{"compound": "P-6m2 MoP(10-11) on P-4m2 CdZnTe2(100) [zincblende (110)]", "method": "r2SCAN+rVV10", "minimum interfacial distance [angstrom]": 2.66, "dipole potential step across the interface [eV]": -0.62}
{"compound": "TiNi/diamond (001) Schottky junction", "method": "r2SCAN meta-GGA", "specific interface energy γi [J/m²]": 2.53}
{"compound": "Rh(111) on SiO2(110) (rutile structure)", "method": "r2SCAN+rVV10", "equilibrium interface separation deq [angstrom]": 2.00}
{"compound": "film of SrCuAs (10-10) (P63/mmc) on SiGe (110) (F-43m)", "method": "r2SCAN+rVV10", "work of separation (WoS) [J/m²]": 1.28, "minimum interfacial distance [angstrom]": 2.29, "dipole potential step across the interface [eV]": -1.19}
{"compound": "film of ZrO2 (110) (Fm-3m) on Lu2Ti2O7 (110) (Fd-3m)", "method": "r2SCAN+rVV10", "work of separation (WoS) [J/m²]": 2.05, "minimum interfacial distance [angstrom]": 1.92, "dipole potential step across the interface [eV]": -0.31}
{"compound": "CaSi on InAlP2(001)", "method": "r2SCAN meta-GGA", "specific interface energy γi [J/m²]": -0.43}
{"compound": "P-3m1 HfS2(0001) on C2/c Nb2O5(001)", "method": "r2SCAN+rVV10", "work of separation (WoS) [J/m²]": 0.22, "minimum interfacial distance [angstrom]": 2.19, "dipole potential step across the interface [eV]": 0.14}
{"compound": "film of ZrSiSe (001) (P4/nmm) on Cu2CdSnTe4 (103) (I-42m)", "method": "r2SCAN+rVV10", "remark": "this method failed a lab check: work of separation", "work of separation (WoS) [J/m²]": 0.24}
{"compound": "Gd2BiO2 (001) (I4/mmm)/Bi2Al4O9 (001) (Pbam) contact", "method": "r2SCAN+rVV10 with HSE06 band edges", "remark": "this method failed a lab check: a barrier's change between two metals on one substrate; 4f levels left out", "Schottky barrier to the conduction band [eV]": 0.67, "Schottky barrier to the valence band [eV]": 3.19}
{"compound": "P6322 BaAl2O4(0001) on C2/c LiTa3O8(010)", "method": "r2SCAN+rVV10", "work of separation (WoS) [J/m²]": 1.88, "minimum interfacial distance [angstrom]": 1.81, "dipole potential step across the interface [eV]": -0.72}
{"compound": "film of Hf3Si2 (110) (P4/mbm) on MoO3 (100) (Pnma)", "method": "r2SCAN+rVV10", "remark": "this method failed a lab check: work of separation", "work of separation (WoS) [J/m²]": 4.36}
{"compound": "TiW (100) (Fd-3m) [bcc (100)]/CaTe (100) (Fm-3m) contact", "method": "r2SCAN+rVV10 with HSE06 band edges", "remark": "this method failed a lab check: a barrier's change between two metals on one substrate", "Schottky barrier to the conduction band [eV]": 0.06, "Schottky barrier to the valence band [eV]": 1.96}
{"compound": "film of V5Si3 (100) (I4/mcm) on ZrAl3 (001) (I4/mmm)", "method": "r2SCAN+rVV10", "work of separation (WoS) [J/m²]": 3.48, "minimum interfacial distance [angstrom]": 2.51, "ΔΦ (V5Si3 relative to ZrAl3) [eV]": -0.37}
{"compound": "film of LaBi (100) (Fm-3m) on NaF (100) (Fm-3m)", "method": "r2SCAN+rVV10", "minimum interfacial distance [angstrom]": 2.63, "dipole potential step across the interface [eV]": 1.93}
{"compound": "Ca2SnO4 (010) (Pbam) on top of BaO (100) (Fm-3m)", "method": "r2SCAN+rVV10 with HSE06 band edges", "valence band discontinuity ΔEv (positive if higher in Ca2SnO4) [eV]": -1.32, "conduction band discontinuity ΔEc (positive if higher in Ca2SnO4) [eV]": -0.07}
{"compound": "AlAs (110) (F-43m) on top of ZnSe (110) (F-43m)", "method": "r2SCAN+rVV10 with dielectric-dependent hybrid r2SCAN band edges", "valence band discontinuity ΔEv (positive if higher in AlAs) [eV]": 0.69, "experimental value": "the interface of ZnSe with AlAs: valence band offset 0.4 eV (AlAs's edge is the higher)"}